| formula | symmetry | theory | remark | result |
|---|---|---|---|---|
| Al₃In₅P₂Sb₆ | Pm, monoclinic | PET-OMat-S (machine-learned potential) | - | highest Γ-point phonon frequency of the simulation cell 386.6 cm^-1; ΔH_mix relative to Al₄PSb₃ (R3m) and In₄PSb₃ (R3m) 11.54 meV per atom |
| Pb₂Ta₂O₇ | C2/m, monoclinic | SevenNet-l3i5 (machine-learned potential) | - | highest Γ-point phonon frequency of the simulation cell 820.8 cm^-1 |
| Ca4MnHgO6 | C2/m | MACE-MPA-0 (machine-learned potential) | - | highest Γ-point phonon frequency of the simulation cell 423.3 cm^-1 |
| Ti4PdPt3 | Fmm2 | PET-OMAD-S (machine-learned potential) | - | highest Γ-point phonon frequency of the simulation cell 270.0 cm^-1; ΔH_mix relative to TiPt (Pmma) and TiPd (Pmma) -5.462 meV per atom |
| TaRhCu₄ | F4̄3m, cubic | DFT-PBEsol | - | highest Γ-point phonon frequency of the simulation cell 401.5 cm^-1; polycrystalline Poisson's ratio ν (Hill average) 0.316; speed of sound (longitudinal, polycrystalline) 5.356 km s⁻¹; transverse sound velocity vt of the polycrystalline aggregate 2.776 km s⁻¹; ΘD (elastic) 399.4 K |
| Cd₃PbSnSe₂Te₃ | C2, monoclinic | PET-OMAD-S (machine-learned potential) | - | highest Γ-point phonon frequency of the simulation cell 145.4 cm^-1 |
| BaSrCaTaO₆ | Cm, monoclinic | SevenNet-0 (machine-learned potential) | - | highest Γ-point phonon frequency of the simulation cell 708.1 cm^-1 |
| vacancy-ordered double perovskite Rb₂SnCl₆ | - | DFT-PBEsol | - | highest Γ-point phonon frequency of the simulation cell 300.0 cm^-1 |
| Ag₂HgSiOSe₃ | Cm, monoclinic | SevenNet-0 (machine-learned potential) | - | highest Γ-point phonon frequency of the simulation cell 895.8 cm^-1 |
| Mg4Te3S | Amm2 | PET-MAD-S 1.6+D3(BJ) (machine-learned potential) | - | highest Γ-point phonon frequency of the simulation cell 325.4 cm^-1 |
| Pb₂Cd₆Se₄TeS₃ | Fmm2, orthorhombic | PET-OMat-S (machine-learned potential) | - | highest Γ-point phonon frequency of the simulation cell 245.5 cm^-1 |
| PdPt4Te | Cm | DFT-PBEsol | - | highest Γ-point phonon frequency of the simulation cell 189.4 cm^-1 |
| Ca₃Ag₃AsP₂ | P6̄, hexagonal | DFT-r2SCAN | - | highest Γ-point phonon frequency of the simulation cell 254.2 cm^-1; ΔH_mix relative to CaAgAs (P6̄2m) and CaAgP (P6̄2m) 3.397 meV per atom |
| Pb₅STe₂Se₂ | Imm2, orthorhombic | SevenNet-l3i5 (machine-learned potential) | - | highest Γ-point phonon frequency of the simulation cell 167.1 cm^-1 |
| AgAlSeSO₈ | Cm, monoclinic | MACE-MPA-0 (machine-learned potential) | - | highest Γ-point phonon frequency of the simulation cell 1141 cm^-1 |
| Cs₄Li₄Se₃S | Cm, monoclinic | PET-MAD-S 1.6 (machine-learned potential) | - | highest Γ-point phonon frequency of the simulation cell 634.2 cm^-1 |
| Sc2Mn3ZnCd3 | Cm | SevenNet-0 (machine-learned potential) | - | highest Γ-point phonon frequency of the simulation cell 207.1 cm^-1; ΔH_mix relative to Sc₂Mn₃Zn₄ (Fmmm) and Sc₂Mn₃Cd₄ (Fmmm) 9.102 meV per atom |
| Hf₂ZrNi₃PdAs₄ | Cm, monoclinic | DFT-PBEsol | - | highest Γ-point phonon frequency of the simulation cell 268.8 cm^-1; ΔH_mix relative to Hf₂ZrNi₄As₄ (I4̄2m) and Hf₂ZrPd₄As₄ (I4̄2m) 5.834 meV per atom |
| K₂Au₄AsPSe₈ | P222, orthorhombic | DFT-PBEsol | - | highest Γ-point phonon frequency of the simulation cell 409.8 cm^-1; median photon energy of the optical transitions 3.671 eV; ΔH_mix relative to KAu₂PSe₄ (I222) and KAu₂AsSe₄ (I222) 0.115 meV per atom |
| Hf₃ZrTi₄As₄ | Amm2, orthorhombic | PET-OMAD-S (machine-learned potential) | - | highest Γ-point phonon frequency of the simulation cell 336.2 cm^-1; ΔH_mix relative to ZrTiAs (I4/mmm) and HfTiAs (I4/mmm) 0.119 meV per atom |
| Zr₅NiPt₂ | P4̄m2, tetragonal | SevenNet-0 (machine-learned potential) | - | highest Γ-point phonon frequency of the simulation cell 219.0 cm^-1 |
| Cd₂TeSe | P4̄m2, tetragonal | bond-order (force field) | - | highest Γ-point phonon frequency of the simulation cell 218.4 cm^-1; ΔH_mix relative to CdSe (F4̄3m) and CdTe (F4̄3m) 8.488 meV per atom |
| KMgSbBr₄Cl₂ | C2, monoclinic | PBEsol+D3(BJ) | doubtful: it relaxed to a cell whose proportions differ from the given one's by over 8% | highest Γ-point phonon frequency of the simulation cell 323.6 cm^-1 |
| cubic Cs₂SnBr₆ | - | DFT-PBEsol | - | highest Γ-point phonon frequency of the simulation cell 205.9 cm^-1 |
| W₄Pt₄Ag₃Au | I4mm, tetragonal | PET-MAD-S 1.6 (machine-learned potential) | - | highest Γ-point phonon frequency of the simulation cell 194.9 cm^-1; ΔH_mix relative to WPtAg (P4/nmm) and WPtAu (P4/nmm) -6.561 meV per atom |
| ScAl₃Ge₂Se₂ | I4/mmm, tetragonal | SevenNet-0 (machine-learned potential) | - | highest Γ-point phonon frequency of the simulation cell 277.6 cm^-1 |
| CaSnCd₂O₄ | Pmm2, orthorhombic | MACE-MPA-0 (machine-learned potential) | - | highest Γ-point phonon frequency of the simulation cell 479.1 cm^-1 |
| Hf₂SnN₄ | Cmcm, orthorhombic | PET-OMAD-S (machine-learned potential) | - | highest Γ-point phonon frequency of the simulation cell 710.8 cm^-1 |
| Cs₂RuF₂I₂Br₂ | Fmmm, orthorhombic | SevenNet-0 (machine-learned potential) | doubtful: it relaxed to a cell whose proportions differ from the given one's by over 8% | highest Γ-point phonon frequency of the simulation cell 519.7 cm^-1; ΔH_mix relative to Cs₂RuF₂Br₄ (I4/mmm) and Cs₂RuF₂I₄ (I4/mmm) -5.240 meV per atom |
| SnBi3AsS7 | Cm | PET-MAD-S 1.6 (machine-learned potential) | - | highest Γ-point phonon frequency of the simulation cell 352.9 cm^-1 |
| ZrFe₄SiGe | Cmmm, orthorhombic | DFT-r2SCAN | doubtful | highest Γ-point phonon frequency of the simulation cell 420.0 cm^-1; ΔH_mix relative to ZrFe₄Si₂ (P42/mnm) and ZrFe₄Ge₂ (P42/mnm) 2.690 meV per atom |
| BaBi2B2O7 | R32 | MACE-MPA-0+D3(BJ) (machine-learned potential) | - | highest Γ-point phonon frequency of the simulation cell 880.2 cm^-1 |